DFT results

[r2SCAN] 4H-SiC (No. 186), pair made of P incorporated on the Si sublattice and antisite C on the Si sublattice, 4H polytype, charge +1, C1 symmetry, local vibrational mode: the highest of 7, mostly of atoms other than the defect's C and P, in a phonon gap (remark: its lab check passed, but had no case like this): harmonic wavenumber = 717 cm-1
[PBEsol] amorphous SiO2 with a surface OH density of 4.1 nm⁻², band of the Hf-N stretch of N bonded to two C and Hf (mixed with the rock of CH3 bonded to N; the higher in wavenumber of 2 such; one mode per cell) at the reacting site before the step O-H* + O-Hf(C5H5)(NMe2)2* → (O)2Hf(C5H5)(NMe2)* + HNMe2 (earlier: HfCp(NMe2)3 binds at O-H and loses NMe2 as HNMe2), 1.5 nm² cell (remark: such values missed their lab check in r2SCAN+rVV10; one small patch, and a learned potential made the glass): harmonic wavenumber = 529 cm-1
[rev-vdW-DF2] hydroxylated monoclinic HfO2(-111), with 2.3 terminal OH and 2.3 bridging OH per nm², band of the O-H stretch of hydrogen-bonded OH bonded to two Hf (the higher in wavenumber of 2 such; one mode per cell) at the reacting site after the step O-H* + Hf(OMe)4 → O-Hf(OMe)3* + MeOH, 1.3 nm² cell (remark: such values missed their lab check in r2SCAN+rVV10; the product may have lower forms): harmonic wavenumber = 3319 cm-1
[rev-vdW-DF2] otherwise H-saturated Si(111) surface, band of the symmetric Si-Cl stretch of Cl bonded to Si (mixed with the Si-Si stretch of SiH bonded to two Cl and Si; one mode per cell) at the reacting site after the step SiH2Cl2(g) → SiHCl2* + H* (at two neighbouring top atoms (bare Si and bare Si)), 1.2 nm² cell (remark: the product may have lower forms): harmonic wavenumber = 517 cm-1